DFT results

| Formula | System | Theory | Remark | E_vac(with adsorbate) − E_vac(without adsorbate) [eV] |
|---|---|---|---|---|
| bare (-111) surface of monoclinic HfO₂ | adsorbed product of the step Ta(NMe2)5 → Ta(NMe2)4* + NMe2*, coverage 0.76 per nm² | r2SCAN on r2SCAN+rVV10 geometries | the product may have lower forms | -1.21 |